Computed values

crystal, symmetry, case, theory, result
AlPt5Mg4, #123, "Zn_Al, on 1 of 4 sublattice sites", HISS, mean density of states in a window of roughly ±0.4 eV centred on E_F 0.190 states/eV per atom
M-type TaLuO4, #15, "Te_Lu, on 1 of 4 sublattice sites", PBEsol, energy of substitution 9.4 eV